Calculated properties

With HSE06, we obtain for La$_2$WO$_6$ (P2$_1$2$_1$2$_1$) a calculated least direct gap of 4.86 eV, a calculated band gap with spin-orbit coupling of 4.79 eV and a calculated least direct gap with spin-orbit coupling of 4.80 eV. Calculations on Ce$_3$GeO$_8$ (I-42m) with r2SCAN yield a calculated least direct gap of 2.03 eV. Calculations on Na$_2$NiMnO$_4$ (P2/m) with r2SCAN+U yield a calculated least direct gap of 1.68 eV. With HSE06, we obtain for Cs$_3$TlNp$_2$O$_9$ (P-3m1) a calculated least direct gap of 2.22 eV, a calculated band gap with spin-orbit coupling of 1.84 eV and a calculated least direct gap with spin-orbit coupling of 1.84 eV. With HSE06, we obtain for K$_3$Ni$_2$PaO$_6$ (C2/m) a calculated least direct gap of 4.98 eV and a calculated band gap with spin-orbit coupling of 4.61 eV. With HSE06, we obtain for Rb2Pb2Te2S (C2/m) a calculated least direct gap of 1.58 eV, a calculated band gap with spin-orbit coupling of 0.92 eV and a calculated least direct gap with spin-orbit coupling of 1.15 eV. Calculations on LiInSeS (I2$_1$2$_1$2$_1$) with HSE06 yield a calculated least direct gap of 2.91 eV and a calculated band gap with spin-orbit coupling of 2.84 eV. With r2SCAN, we obtain for CuGaW$_2$O$_8$ (C2/c) a calculated least direct gap of 1.01 eV and a calculated band gap with spin-orbit coupling of 0.87 eV. With HSE06, we obtain for K$_2$Mg$_3$H$_8$ (C2/m) a calculated least direct gap of 4.75 eV and a calculated band gap with spin-orbit coupling of 4.41 eV. With HSE06, we obtain for RbLiCoCl$_4$ (P2$_1$/m) a calculated least direct gap of 4.52 eV. With HSE06, we obtain for LiCe3SiS7 (P63) a calculated least direct gap of 2.91 eV. Calculations on Rb$_2$NaP (P6$_3$/mmc) with HSE06 yield a calculated least direct gap of 0.90 eV and a calculated band gap with spin-orbit coupling of 0.89 eV. With HSE06, we obtain for TbHoN2 (R-3m) (remark: 4f levels left out) a calculated least direct gap of 1.26 eV. Calculations on C$_{12}$H$_{18}$N$_8$O$_6$ (P-1) with HSE06 yield a calculated least direct gap of 3.98 eV and a calculated band gap with spin-orbit coupling of 3.98 eV. With r2SCAN+rVV10, we obtain for RbCu$_2$ZrCl$_8$ (P-1) a calculated least direct gap of 0.48 eV. With GW (G0W0@r2SCAN), we obtain for HfSe3 (P21/m) a calculated least direct gap of 1.55 eV, a quasiparticle weight at valence top of 0.78, a quasiparticle weight at conduction bottom of 0.78, a calculated band gap with spin-orbit coupling of 1.09 eV and a calculated least direct gap with spin-orbit coupling of 1.51 eV. When it is measured, the optical gap is 1.02 eV (ZrSe3 type, diffuse reflectance spectroscopy). With HSE06, we obtain for Tutton salt Rb$_2$Mg(SeO$_4$)$_2$·6H$_2$O a calculated least direct gap of 6.23 eV and a calculated band gap with spin-orbit coupling of 6.23 eV. With HSE06, we obtain for CsHg$_2$AlS$_4$ (I222) a calculated least direct gap of 2.84 eV, a calculated band gap with spin-orbit coupling of 2.81 eV and a calculated least direct gap with spin-orbit coupling of 2.84 eV. With HSE06, we obtain for C$_8$H$_{13}$Br$_2$NO$_4$ (P2$_1$) a calculated least direct gap of 4.58 eV and a calculated band gap with spin-orbit coupling of 4.53 eV. Calculations on BaCuInF$_7$ (C2/c) with HSE06 yield a calculated least direct gap of 5.42 eV. Calculations on C24H42Br2N2S2Si2 (P-1) with HSE06 yield a calculated least direct gap of 3.48 eV and a calculated band gap with spin-orbit coupling of 3.42 eV. With GW (G0W0@r2SCAN), we obtain for orthorhombic LiTiO(PO$_4$) a calculated least direct gap of 6.11 eV, a quasiparticle weight at valence top of 0.77 and a quasiparticle weight at conduction bottom of 0.74. Calculations on Cs$_2$RbRhCl$_6$ (Fm-3m) with HSE06 yield a calculated least direct gap of 3.54 eV and a calculated band gap with spin-orbit coupling of 3.46 eV. Calculations on Ce3ScO4Br4 (Amm2) with HSE06 yield a calculated least direct gap of 3.41 eV. Calculations on Na3Pa2NbN6 (C2/m) with r2SCAN yield a calculated least direct gap of 1.67 eV and a calculated band gap with spin-orbit coupling of 1.35 eV. With HSE06, we obtain for LiMnUS$_4$ (Imma) a calculated least direct gap of 1.04 eV. With HSE06, we obtain for K$_2$PtI$_4$Cl$_2$ (C2/m) a calculated least direct gap of 1.55 eV, a calculated band gap with spin-orbit coupling of 1.26 eV and a calculated least direct gap with spin-orbit coupling of 1.54 eV. Calculations on C8H14CaN4O8S2 (P-1) with HSE06 yield a calculated least direct gap of 4.17 eV and a calculated band gap with spin-orbit coupling of 4.12 eV. With r2SCAN, we obtain for KLaZnS$_3$ (Pnma) a calculated least direct gap of 2.75 eV. Calculations on Ca$_2$CoNb$_2$O$_8$ (C2/c) with HSE06 yield a calculated least direct gap of 4.01 eV. Calculations on RbGeNbS5 (P-1) with HSE06 yield a calculated least direct gap of 1.54 eV and a calculated band gap with spin-orbit coupling of 1.53 eV. Calculations on KCaMnBr$_5$ (C2/c) with HSE06 yield a calculated least direct gap of 5.21 eV.